Computed values

r²SCAN gives rhombohedral Al$_{5}$InN$_{4}$P$_{2}$ (space group R3, rhombohedral) a conduction-band effective mass of 0.27 m0.

r²SCAN predicts that tetragonal SnAlRe (space group P4/nmm, tetragonal) (remark: doubtful: the gap is so narrow that the bands may be inverted) has a reciprocal of the direction-averaged inverse hole effective mass of 0.306 m0.

r²SCAN+SOC predicts that hexagonal Ti$_{2}$SiN (space group P6$_{3}$/mmc, hexagonal) has an average DOS within approximately ±0.2 eV of the Fermi level of 0.333 states/eV per atom.

r²SCAN gives hexagonal Ag$_{2}$Y$_{2}$Te (space group P$\bar{6}$m2, hexagonal) (fixed Y$_{2}$Cu$_{2}$Te cell) an average DOS within approximately ±0.2 eV of the Fermi level of 0.497 states/eV per atom.

MACE-MPA-0 (machine-learned potential) gives La3O4Br (space group P4/mmm) a volume of 20.3 Å³ per atom.

GGA-PBEsol gives trigonal Cu$_{2}$GaScO$_{4}$ (space group P$\bar{3}$m1, trigonal) (1/1 superlattice) a volume of 11.8 Å³ per atom.

GGA-PBEsol predicts that rhombohedral TlLi$_{2}$PBr$_{6}$ (space group R$\bar{3}$, rhombohedral) has a volume of 28.8 Å³ per atom.

HSE gives tetragonal Zn$_{2}$SeS (space group P$\bar{4}$m2, tetragonal) (2/2 superlattice) a theoretical energy gap of 2.79 eV.